Computed values

formula, symmetry, case, functional, remark, result
rhombohedral BaLi₂Ga, R3̄m, -, PET-OMAD-S (machine-learned potential), -, V/N 25.8 Å^3/atom
monoclinic C₂H₆Mg, P2₁/c, -, r2SCAN+D3(BJ), -, me* 0.47 mₑ
hexagonal LuF₃, P6₃/m, -, PET-OMat-S+D3(BJ) (machine-learned potential), -, elastic stiffness constant C44 59.44 GPa; ν (Hill average) 0.279; longitudinal sound velocity vl (polycrystalline) 4.290 km/s; polycrystalline transverse sound velocity 2.374 km/s; ΘD (elastic) 340.8 K
LiH3N3C3Se3Cl, R3m, -, PBEsol0, -, V/N 17.8 Å^3/atom
tetragonal Fe₅CoPd₂Ni₂, P4/mmm, "+2% (001) biaxial strain, out-of-plane dimension fixed", GGA-PBEsol, -, average nearest-neighbour interatomic distance 2.534 Å; shortest Fe–neighbor distance in the first coordination shell 2.446 Å; longest center-to-vertex distance in the Fe coordination polyhedron 2.680 Å
orthorhombic ordered Sr₀.₅Ca₀.₅Bi₃, Cmmm, "chemically ordered, Cmmm", MACE-MPA-0 (machine-learned potential), -, V/N 32.2 Å^3/atom
HgTe, P63/mmc, -, WC, -, electronic density of states near the Fermi level (within about 0.2 eV) 0.541 states/eV per atom
rhombohedral Mn₇Co, R3̄m, -, GGA-PBEsol, -, electronic density of states near the Fermi level (within about 0.2 eV) 1.466 states/eV per atom; spin polarization around the Fermi energy 68.79 %; polycrystalline shear modulus in the Voigt-Reuss-Hill approximation 68.79 GPa; E_VRH 185.1 GPa; elastic stiffness constant C11 341.5 GPa; elastic stiffness constant C12 149.6 GPa
HfMnIrGe, F-43m, -, DFT-LDA, -, lowest Γ-point phonon frequency excluding acoustic modes (imaginary reported as negative) 173.5 1/cm
orthorhombic Cu₂CdSiTe₄, Aem2, -, GGA-PBEsol, -, lowest Γ-point phonon frequency excluding acoustic modes (imaginary reported as negative) 31.59 1/cm
orthorhombic WTa, Cmme, -, GGA-PBEsol, -, electronic density of states near the Fermi level (within about 0.2 eV) 0.680 states/eV per atom; average Fermi velocity 5.850 10⁵ m/s
Ba2ScFeO6, Fm-3m, -, r²SCAN, -, V/N 12.8 Å^3/atom
rhombohedral Ga₅Al₂N₅Sb₂, R3m, -, MACE-MPA-0 (machine-learned potential), -, B0 75 GPa
rhombohedral Sc₄PdAu₂Ga, R3̄m, -, HSE, -, heat of formation -0.86 eV atom⁻¹
orthorhombic BaGa₄O₇, Pmn2₁, -, HSE, -, length of lattice vector a 13.26 Å; lattice constant b 5.303 Å; lattice parameter c 5.052 Å; density 4.938 g/cc; average nearest-neighbour interatomic distance 1.884 Å; shortest O–neighbor distance in the first coordination shell 1.808 Å
orthorhombic ordered Si₀.₅Ge₀.₂₅Sn₀.₂₅, Pmm2, biaxially strained by +4.5% in the (001) plane, DFT-LDA, without LO-TO splitting, top zone-centre optical mode 402 1/cm